DFT results

VOF3 (P21/c), interstitial H by r2SCAN+rVV10 with HSE06 band edges → emission FWHM at 300 K for hole capture in charge state 0 0.51 eV